DFT results

crystal  space group  functional  ρ [g cm⁻³]
CsVMoBr6  P3m1  r2SCAN+U  3.84